Calculations on LiMnSbSe4 (space group I-4) with r²SCAN yield a calculated minimum direct band gap of 1.06 eV.
Calculations on NaLi2AlF6 (space group P42/n) with PBE0 yield a calculated minimum direct band gap of 11.11 eV, a crystallographic density D_x of 2.98 g/cm³ and a ΔE vs. competing phases of 25 meV atom⁻¹.
With PBE, we obtain for KLuO2 (space group P63/mmc) a calculated minimum direct band gap of 3.55 eV.
Calculations on Ga2HfSe4 (space group R3m) with HSE06 yield a calculated minimum direct band gap of 1.89 eV.
Calculations on MgHfN2 (space group I41/amd) with HSE06 yield a calculated minimum direct band gap of 1.76 eV.
With r²SCAN, we obtain for NaCeO2 (space group I41/amd) a calculated minimum direct band gap of 0.60 eV.
With HSE06, we obtain for PdTeI4 (space group P21/c) a calculated minimum direct band gap of 1.08 eV.
With HSE06, we obtain for Pd2IBrCl2 (space group Pc) a calculated minimum direct band gap of 1.75 eV.
With HSE06, we obtain for CsYW2O8 (space group P4/nnc) a calculated minimum direct band gap of 6.01 eV, a crystallographic density D_x of 6.11 g/cm³ and a ΔE vs. competing phases of 40 meV atom⁻¹.
Calculations on CsSbF6 (space group F-43m) with PBE0 yield a calculated minimum direct band gap of 8.96 eV, a crystallographic density D_x of 2.91 g/cm³ and a ΔE vs. competing phases of 31 meV atom⁻¹.
Calculations on LiErS2 (space group R-3m) with HSE06 (remark: 4f levels left out) yield a calculated minimum direct band gap of 3.98 eV.
With HSEsol, we obtain for Cs2CaBrCl3 (space group Cmcm) a calculated minimum direct band gap of 5.92 eV and a crystallographic density D_x of 3.28 g/cm³.